FeB₄ in Pnnm
functional: LDA
remark: doubtful: it includes the strain energy of another functional's geometry
ΔHf: -0.23 eV atom⁻¹

Ti₃Ga₂ in R-3m
functional: PBEsol
ΔHf: -0.41 eV atom⁻¹

ordered PbS₀.₂₅Te₀.₇₅ in C2/m
functional: r2SCAN+rVV10
ΔHf: -0.53 eV atom⁻¹

PbCu₂O₃ in Cmmm
functional: r2SCAN+rVV10
remark: doubtful: it includes the strain energy of another functional's geometry
ΔHf: -0.87 eV atom⁻¹

Sr₂Zn₄InGaGe₂ in Amm2
functional: r2SCAN+SOC
ΔHf: -0.42 eV atom⁻¹

Ni₂PdPt₃Sb₆ in R-3
functional: MACE-MPA-0 (machine-learned potential)
ΔHf: -0.40 eV atom⁻¹

Ca8N2P2TeSe in Amm2
functional: HSE06
ΔHf: -1.33 eV atom⁻¹

Mg₂Pb₂SeTe₃ in P-4m2
functional: AM05
remark: doubtful: it includes the strain energy of another functional's geometry
ΔHf: -0.51 eV atom⁻¹

POCl in P4/nmm
functional: r2SCAN+D3(BJ)
ΔHf: -0.59 eV atom⁻¹

CsRbSe in F-43m
functional: RPA@r2SCAN
ΔHf: -1.27 eV atom⁻¹

InGa₂PAs₂ in Cm
functional: PBEsol
ΔHf: -0.28 eV atom⁻¹

ScAsSe3 in P21/m
functional: SCAN+rVV10
remark: doubtful: it includes the strain energy of another functional's geometry
ΔHf: -0.99 eV atom⁻¹

In₂AlNAs₂ in P3m1
functional: LDA
ΔHf: -0.12 eV atom⁻¹

Ca₄Sc₆O₁₃ in I-43m
functional: SevenNet-l3i5 (machine-learned potential)
ΔHf: -3.16 eV atom⁻¹

Ti₆IrSb in Pm-3
functional: r2SCAN+SOC
ΔHf: -0.53 eV atom⁻¹

Y₂RuCoZn in Imm2
functional: r²SCAN
ΔHf: -0.28 eV atom⁻¹

CaBeZn₂O₄ in I-42m
functional: HSE06
ΔHf: -2.14 eV atom⁻¹

Rb₂CdCl₂Br₂ in I4/mmm
functional: r²SCAN
ΔHf: -1.83 eV atom⁻¹

YCuP₂ in I-4m2
functional: HSE06
ΔHf: -0.90 eV atom⁻¹

Ag₂AlGaS₄ in I-4
functional: WC
ΔHf: -0.66 eV atom⁻¹

YCo₂B₂ in Fddd
functional: PBEsol
ΔHf: -0.57 eV atom⁻¹

ZnY₂O₄ in Fd-3m
functional: LDA
remark: doubtful: it includes the strain energy of another functional's geometry
ΔHf: -3.14 eV atom⁻¹

Ga4AlP4Sb in Imm2
functional: r2SCAN+SOC
remark: doubtful: it includes the strain energy of another functional's geometry
ΔHf: -0.45 eV atom⁻¹

TaTi₃CN in Cm
functional: optB88-vdW
remark: doubtful: it includes the strain energy of another functional's geometry
ΔHf: -1.08 eV atom⁻¹